Mg14NiSn [No. 187]; DFT-r2SCAN; reflectance (450 nm) 85 %; reflectance (550 nm) 83 %; reflectance (633 nm) 82 %; reflectance (650 nm) 82 %
Mg8Au [No. 139]; DFT-r2SCAN; reflectance (450 nm) 88 %; reflectance (550 nm) 88 %; reflectance (633 nm) 86 %; reflectance (650 nm) 86 %
CoAgAl2 [No. 123]; DFT-r2SCAN; reflectance (450 nm) 45 %; reflectance (550 nm) 47 %; reflectance (633 nm) 47 %; reflectance (650 nm) 47 %
Zr5Si2As [I4/mcm]; DFT-r2SCAN; reflectance (450 nm) 46 %; reflectance (550 nm) 46 %; reflectance (633 nm) 47 %; reflectance (650 nm) 48 %